| Crystal | Space group | System | Functional | Remark | Result |
|---|---|---|---|---|---|
| atomic nitrogen adsorbed on iridium (111) with CH preadsorbed at 5.8 per nm² | - | supercell area of 1.03 nm² | RPBE//rev-vdW-DF2 | the same calculation in rev-vdW-DF2 missed its lab check on clean surfaces | formation energy (against NH3(g) and H2(g)) 1.38 eV; change in adsorption energy from the clean surface (positive if weaker) 0.47 eV |
| silicon-I | - | nitrogen–oxygen complex (N_Si–Oᵢ), charge 0, spin 1/2, about C1 symmetry, nucleus: Si with 4 Si at 2.35 to 2.36 Å, 5.81 Å from the atom with the most spin | PBEsol on HSE06 geometries | the isotropic part lacks core polarization | isotropic ²⁹Si hyperfine coupling a -17.9 MHz; axial ²⁹Si hyperfine coupling b (A∥ = a + 2b) -1.92 MHz |
| interstitial nitrogen just below the tantalum (110) surface | - | 1.6 N nm⁻², minimum-energy subsurface site no deeper than 2.15 Å | rev-vdW-DF2 | - | vibrational frequency of N in the fixed host (lowest of three modes) 472 cm⁻¹; vibrational frequency of N in the fixed host (middle of three modes) 494 cm⁻¹; vibrational frequency of N in the fixed host (highest of three modes) 720 cm⁻¹ |
| Ti-doped InGaZnO₄ (R3m, 25% of In sites substituted, 3.1×10²¹ cm⁻³) | - | crystalline, Ga and Zn in distinct layers, ordered neutral dopants, lattice constants fixed at pristine r2SCAN values, SOC neglected | r2SCAN | not checked against measurements; dopant states pin the Fermi level, so the carrier count is an estimate | share of the conduction band edge on Ti 3.6 %; spin splitting of the conduction band edge (minority minus majority) 0.037 eV |
| beta-silicon nitride | P6₃/m, hexagonal | hafnium incorporated on the silicon sublattice (Hf_Si), charge 0, atom: N with 3 Si at 1.76 to 1.77 Å and 1 Hf at 2.85 Å, 2.8 Å from the defect | r2SCAN | - | Bader charge of N (ground state) -2.31 e; change in the Bader charge of N (from the perfect crystal) 0.00 e |
| gas-phase EI fragmentation pathway InF₂Br + e⁻ → InF₂ + Br⁺ + 2e⁻ | - | - | PBE0-D3(BJ)//ωB97X-D3(BJ) | not checked against measurements | thermochemical threshold energy at 0 K 14.83 eV |
| isolated neutral Ca–W diatomic system | - | ΔE = E_pair − ΣE_atom, lowest electronic state identified | scalar-relativistic MP2 | not checked against measurements | interaction energy (0.45 Å apart) 2703.4 eV; interaction energy (0.5 Å apart) 1936.0 eV; interaction energy (0.6 Å apart) 1064.4 eV; interaction energy (0.7 Å apart) 619.5 eV; interaction energy (0.8 Å apart) 367.5 eV; interaction energy (0.9 Å apart) 223.3 eV |
| h-BN | P63/mmc | F on N's site | HSE06 | - | distance from the F atom to its nearest neighbour, B (charge +2) 1.63 Å; displacement of the F atom from the lattice site (charge +2) 0.01 Å; distance from the F atom to its nearest neighbour, B (charge 0) 1.34 Å; displacement of the F atom from the lattice site (charge 0) 1.48 Å; distance from the F atom to its nearest neighbour, B (charge -1) 1.33 Å; displacement of the F atom from the lattice site (charge -1) 1.69 Å |
| hydroxylated monoclinic ZrO₂(1̄11) (bridging OH density 4.5 nm⁻²) | - | band of the rock of CH3 bonded to Si (mixed with the antisymmetric Si-C stretch of CH3 bonded to Si; the 3rd highest in wavenumber of 3 such; 2 modes per cell) at the reacting site after the step O-H* + SiMe3(NMe2) → O-SiMe3* + HNMe2, 1.3 nm² surface cell | r²SCAN+rVV10 | the product may have lower forms | share of the named motion in the band 75 % |
| tantalum-terminated CuAl₂-type Ta₂Si(110) with an atomically flat, uncontaminated surface | - | cleavage plane chosen to leave the surface layer 0.75 Å above the adjacent (Si) layer, primitive (1×1) cell | LAK + Boltzmann transport | the same calculation in r2SCAN missed its lab check on pure metals; a lower electronic state was found but not used | diffuseness 1 - p of electron scattering (share of drift momentum lost, 0 if specular) 0.240; added resistivity times thickness per surface of a thick film (averaged over current directions) 6.70 μΩ cm nm; added resistivity times thickness per surface of a thick film (current along [001]) 5.17 μΩ cm nm; added resistivity times thickness per surface of a thick film (current along [1-10]) 8.24 μΩ cm nm; diffuseness 1 - p of electron scattering (share of drift momentum lost, 0 if specular) (before relaxation) 0.292; added resistivity times thickness per surface of a thick film (if it were fully diffuse) 27.95 μΩ cm nm |
| Zn and Si co-doped wurtzite Al₀.₆₇Sc₀.₃₃N (4.17% and 4.17% of cation sites, respectively) | - | zero stress, one Al₂₈Sc₁₆Si₂Zn₂N₄₈ special quasirandom structure (SQS) | r²SCAN+rVV10 | - | volume per cation site 23.03 Å³; c/a ratio 1.539; mean internal parameter u 0.3933 |
| gas-phase dissociative ionization e⁻ + HtBu-amd → CH3C(NH)NC(CH3)3 + tBu⁺ + 2 e⁻ | - | parent molecule: N,N'-di-tert-butylacetamidine | r²SCAN-D4//ωB97X-D3(BJ) | - | thermochemical threshold energy at 0 K 9.65 eV |
| face-centered cubic aluminum | - | aluminum-vacancy-assisted migration of aluminum-site zirconium, path: the lowest for long-range travel | r2SCAN | the same calculation in PBEsol missed its lab check | lowest principal value of the saddle's elastic dipole less the ground state's orientation average (positive if it expands the crystal) -5.7 eV; middle principal value of the saddle's elastic dipole less the ground state's orientation average (positive if it expands the crystal) -3.1 eV; highest principal value of the saddle's elastic dipole less the ground state's orientation average (positive if it expands the crystal) 5.7 eV |
| amorphous HfO₂ with 6.7 OH groups/nm² | - | N atom (bonded to 2 C and Sn; one of 2 alike) of intact adsorbed Sn(NMe2)4, surface concentration Γ = 0.84 nm⁻² | r²SCAN on r²SCAN+rVV10 geometries | one small patch, and a learned potential made the glass; at best metastable, as a reacted form is lower; a bond of the surface opens | Bader charge of N (ground state) -1.31 e; Bader charge of N (with the core hole, counting its charge) -1.20 e; adsorbate's gain of Bader electrons with the core hole (which overstates the charge transfer) 0.12; range of the initial-state N 1s shifts over the like atoms (highest less lowest) 0.10 eV |
| gas-phase EI fragmentation SiCl₂Br + e⁻ → [SiClBr]⁺ + Cl + 2e⁻ | - | - | r²SCAN-D4//ωB97X-D3(BJ) | not checked against measurements | thermochemical threshold energy at 0 K 12.29 eV |
| tetragonal (P42/nmc) ZrO2 with Ce on 18.8% of the cation sites | - | stress-free, one quasi-random Zr26Ce6O64 cell | r²SCAN+rVV10 | this method missed its lab check | energy relative to the polar Pca21 phase -7.9 meV per formula unit |
| gaseous SnH2Br | - | name: bromodihydridotin | ωB97M-V//ωB97X-D3(BJ) | - | Sn 5p share of the extra electron's orbital in the relaxed anion 51 %; Sn 5s share of the extra electron's orbital in the relaxed anion 21 %; H 1s share of the extra electron's orbital in the relaxed anion 14 %; Br 4p share of the extra electron's orbital in the relaxed anion 12 %; root-mean-square radius of the extra electron's orbital in the relaxed anion 2.0 Å |
| InGaZnO₄ with an amorphous structure | - | Ga atom (neighbours O at 1.79, 1.87 and 1.87 Å; nearest metal Zn at 2.76 Å; 1.72 Å from the defect) with the most spin in its sphere at an O vacancy (charge +1; the missing O was bonded to 2 Ga and 1 Zn; nearest metals Ga at 1.7 Å, Zn at 1.9 Å, In at 2.8 Å, Ga at 2.8 Å and In at 3.4 Å) | LAK on r²SCAN geometries | not checked against measurements; a learned potential made the glass; the isotropic part lacks core polarization; this form is never the stable one in HSE06 | isotropic ⁶⁹Ga hyperfine coupling 1493 MHz; principal ⁶⁹Ga hyperfine value (smallest in size) 1416 MHz; principal ⁶⁹Ga hyperfine value (middle in size) 1417 MHz; principal ⁶⁹Ga hyperfine value (largest in size) 1646 MHz |
| vacant O site near the boundary between non-crystalline Al₂O₃ and non-crystalline In₃GaZn₂O₈ | - | distance to interface 2 = 0.4 Å, in a-Al₂O₃, nearest neighbors 2 × Al, 2 × Zn | HISS | one site in one model; one charge is only metastable; a lower structure may be missing; the same calculation in HSE06 missed its lab check | transition level above valence band of amorphous In3GaZn2O8 (+2/+1) 5.18 eV; transition level above valence band of amorphous In3GaZn2O8 (+2/0) 3.97 eV |
| amorphous indium-zinc oxide (1:2 In:Zn) | - | O atom (bonded to 2 In and 2 Zn; to 1 In and 3 Zn without the defect; 2.27 Å from the defect) at an O vacancy (charge +2; the missing O was bonded to 4 In; nearest metals In at 2.1 Å, In at 2.2 Å, In at 2.4 Å, In at 2.8 Å and Zn at 3.0 Å) | r2SCAN | not checked against measurements; a learned potential made the glass; includes a lasting rearrangement of the glass; without the cell's charged background, about 0.2 eV higher per unit of positive charge; with the core hole its sign may differ | initial-state O 1s binding-energy shift (relative to its element's mean in the defect-free film) -0.18 eV; initial-state O 1s binding-energy shift (relative to the same atom without the defect) -0.04 eV |
| amorphous TiO₂ with 4.1 OH/nm² | - | reaction [C2H5O]* + MoO2Cl2 → Cl* + [C2H5O]MoO2Cl at a full inhibitor layer of ethanol (bound by EtOH + OH* → C2H5O* + H2O; 4.1 per nm²), 1.46 nm² surface unit cell, gas-phase pressure of 10 Pa | transition-state theory on r²SCAN+rVV10 | not checked against measurements; in the adsorbed product the ligand only bridges to the surface; no saddle was found; one patch of a glass that a learned potential made; the products lie above the transition state; with estimated vibrations | log10 of the net rate per site in s⁻¹, ignoring competing reactions (250 °C) 4.2; log10 of the net rate per site in s⁻¹, ignoring competing reactions (400 °C) 4.1; log10 of the net rate per site in s⁻¹, ignoring competing reactions (550 °C) 4.1 |
| Mo(OH)F₄* + H* → MoF₄* + H₂O* on Mo(110) | - | - | optB88-vdW//rev-vdW-DF2 | the same calculation in rev-vdW-DF2 missed its lab check; a lower path, on which other bonds change too, may exist | activation barrier from the separately adsorbed reactants 1.82 eV |
| the reaction Ta(NH)Br5* → Ta(HBr)NBr4* on N-terminated ε-TaN(10-11) | - | - | harmonic transition-state theory on r²SCAN+rVV10//rev-vdW-DF2 | the same calculation in rev-vdW-DF2 missed its lab check on barriers; only an estimate, as no saddle converged | log10 of the forward rate constant in s⁻¹ (200 °C) 2.9; log10 of the forward rate constant in s⁻¹ (300 °C) 5.0; log10 of the forward rate constant in s⁻¹ (400 °C) 6.4; log10 of the backward rate constant in s⁻¹ (300 °C) 11.7 |
| solid Pr(C5HMe4)3 (C5HMe4 has SMILES Cc1c(C)c(C)[cH-]c1C) | - | molecular crystal, space group R-3, 2 formula units per primitive cell | rev-vdW-DF2 | - | mean Pr-C bond length 2.816 Å; shortest intermolecular C-H contact 2.68 Å; shortest intermolecular H-H contact 2.21 Å; shortest intermolecular C-C contact 3.58 Å |